Computed values

When NbIrGe (space group No. 62) (compare: structure) is calculated with LDA against the same structure relaxed again, the LDA energy above the lower-energy polymorph in the trial report is 35 meV per atom.